At the DFT-r2SCAN level, the Nb_Ti defect in Tl₃TiOF₅ (P1) (1/4 substitution) shows a net spin magnetisation per cell of 1 μB.

According to DFT-PBEsol, the Ru_Li defect in LiLa₂FeO₆ (R3̄) (1/4 substitution) (remark: not the ground state; doubtful) has a net spin magnetisation per cell of 11 μB and a largest on-site spin moment of 2.802 μB.

At the r2SCAN+D3(BJ)-ATM level, the Va_Cu× defect in BaCu₂GeS₄ (P3₁21) (calculated in a cell of 24 atoms) (remark: doubtful: the moment doesn't fit the electron count, so bands are partly filled on this k-mesh) shows a net spin magnetisation per cell of 0.750 μB and a largest on-site spin moment of 0.137 μB.

At the DFT-PBEsol level, the Va_Al× defect (site 3 of 4) in ScGaAl₄N₆ (P3m1) (calculated in a cell of 36 atoms) shows a net spin magnetisation per cell of 2.999 μB and a largest on-site spin moment of 0.526 μB.

According to DFT-HSE06, the Ag_Cu defect in copper(II) aluminate spinel (1/4 substitution) has a net spin magnetisation per cell of 4 μB and a largest on-site spin moment of 0.806 μB.

According to DFT (LDA), the Bi_S defect (next to 3 Mo) in WMo₃S₄Te₄ (P6̄m2) (1/16 substitution) (remark: doubtful) has a net spin magnetisation per cell of 0.145 μB and a largest on-site spin moment of 0.027 μB.

According to DFT-r2SCAN, the Va_As× defect (site 4 of 7) in Al₆BAs₇ (R3m) (calculated in a cell of 56 atoms) (remark: doubtful) has a net spin magnetisation per cell of 1 μB.

According to optB88-vdW, the Si_As defect in Li₄SrAs₂ (R3̄m) (1/14 substitution) (remark: doubtful) has a net spin magnetisation per cell of 0.115 μB and a largest on-site spin moment of 0.015 μB.

At the DFT (LDA) level, Fe substituting for Ag in AgNCO (R-3) (1 in 6) shows a net spin magnetisation per cell of 3 μB and a largest on-site spin moment of 3.029 μB.

According to GAM, Ge substituting for Al (site 2 of 3) in In4Al3P3As4 (Cm) (1 in 9) (remark: doubtful) has a net spin magnetisation per cell of 0.333 μB and a largest on-site spin moment of 0.049 μB.

According to DFT-PBEsol, a neutral Cl interstitial in Rb2PdF2Cl2 (Pmm2) (28-atom cell) has a net spin magnetisation per cell of 1 μB and a largest on-site spin moment of 0.278 μB.

At the DFT-PBEsol level, the Ga_P defect in wurtzite-derived Mg₂PN₃ (1/6 substitution) (remark: doubtful: the moment doesn't fit the electron count, so bands are partly filled on this k-mesh) shows a net spin magnetisation per cell of 1.432 μB and a largest on-site spin moment of 0.212 μB.

At the DFT-PBEsol level, Y substituting for Ba (8-fold site) in Ba6Ni5O15 (R32) (1 in 6) shows a net spin magnetisation per cell of 5 μB and a largest on-site spin moment of 1.699 μB.

According to DFT-r2SCAN, the Va_K× defect in CsKNaP (P3̄m1) (calculated in a cell of 32 atoms) has a net spin magnetisation per cell of 1 μB and a largest on-site spin moment of 0.237 μB.

According to mBEEF, the Va_Zn× defect (site 5 of 7) in MgZn₇O₈ (Cm) (calculated in a cell of 32 atoms) (remark: doubtful: the moment doesn't fit the electron count, so bands are partly filled on this k-mesh) has a net spin magnetisation per cell of 1.811 μB and a largest on-site spin moment of 0.431 μB.

At the r2SCAN+D4 level, the Va_P× defect (4-fold site) in Na₃Ca₃InP₄ (P6₃mc) (calculated in a cell of 44 atoms) (remark: doubtful: the moment doesn't fit the electron count, so bands are partly filled on this k-mesh) shows a net spin magnetisation per cell of 0.775 μB and a largest on-site spin moment of 0.032 μB.

According to DFT (LDA), Re substituting for Nb in Ba3SrNb2O9 (P-3m1) (16.7% Re) has a net spin magnetisation per cell of 2 μB and a largest on-site spin moment of 1.141 μB.

At the DFT-r2SCAN level, the Ba_Rb defect in CsRbOsO₄ (I4̄) (1/4 substitution) shows a net spin magnetisation per cell of 1 μB and a largest on-site spin moment of 0.112 μB.

According to r2SCANh, Pb substituting for Au in KAuTe (P63/mmc) (12.5% Pb) (remark: doubtful: a missing or small moment may come from starting with too little spin, or none) has a net spin magnetisation per cell of 0.000 μB and a largest on-site spin moment of 0.000 μB.

At the DFT-PBEsol level, the Hg_In defect (site 1 of 2) in magnesium indium selenide (I4̄) (1/10 substitution) (remark: doubtful) shows a net spin magnetisation per cell of 0.482 μB and a largest on-site spin moment of 0.049 μB.

At the DFT-PBEsol level, the Ag_Zn defect in zincblende zinc monosulfide (F4̄3m) (1/27 substitution) (remark: doubtful) shows a net spin magnetisation per cell of 0.233 μB and a largest on-site spin moment of 0.039 μB.

At the DFT-HSE06 level, the Gd_Hf defect in cotunnite hafnium(IV) oxide (dopant: Gd, 12.5%) (remark: doubtful) shows a net spin magnetisation per cell of 6.25 μB and a largest on-site spin moment of 6.836 μB.

According to DFT-r2SCAN, a vanadium-for-Nb substitution in Li₂NbO₃ (C2/m) (1/6 substitution) has a net spin magnetisation per cell of 2 μB.

According to PBEsol+U+D3(BJ), the Sb_Te defect in SrCuTeF (P4/nmm) (1/8 substitution) (remark: doubtful) has a net spin magnetisation per cell of 0.325 μB and a largest on-site spin moment of 0.083 μB.

At the DFT-HSE06 level, the Zr_Eu defect in EuCuOSe (P4/nmm) (1/8 substitution) shows a net spin magnetisation per cell of 43 μB and a largest on-site spin moment of 6.018 μB.

According to vdW-DF-cx, Cl substituting for S in LaSO (Cmce) (8.33% Cl) (remark: doubtful: the moment doesn't fit the electron count, so bands are partly filled on this k-mesh) has a net spin magnetisation per cell of 0.839 μB and a largest on-site spin moment of 0.375 μB.

According to DFT-r2SCAN, a neutral Ta vacancy in Ba3SrTa2O9 (P63/m) (30-atom cell) (remark: doubtful: the cell, or its vacuum, may be too small for this result) has a net spin magnetisation per cell of 1 μB and a largest on-site spin moment of 0.311 μB.

According to DFT-r2SCAN, the Re_Si defect (site 6 of 8) in 24R-carborundum (dopant: Re, 4.17%) (remark: doubtful: the moment doesn't fit the electron count, so bands are partly filled on this k-mesh) has a net spin magnetisation per cell of 1.48 μB and a largest on-site spin moment of 0.683 μB.

At the DFT-r2SCAN level, the Zr_In defect in chalcopyrite silver indium disulfide (1/8 substitution) (remark: doubtful: the moment doesn't fit the electron count, so bands are partly filled on this k-mesh) shows a net spin magnetisation per cell of 0.778 μB and a largest on-site spin moment of 0.343 μB.

At the DFT (LDA) level, the Ag_Mg defect in MgSc₂SnO₆ (R3) (1/4 substitution) shows a net spin magnetisation per cell of 0.999 μB and a largest on-site spin moment of 0.409 μB.

According to TM, Pd substituting for Ge in orthorhombic MgGeN2 (Pna21) (1 in 8) has a net spin magnetisation per cell of 2 μB and a largest on-site spin moment of 0.774 μB.

At the BLYP level, the Bi_Mo defect in HfMoO₄ (I4₁/amd) (1/4 substitution) shows a net spin magnetisation per cell of 5 μB and a largest on-site spin moment of 1.494 μB.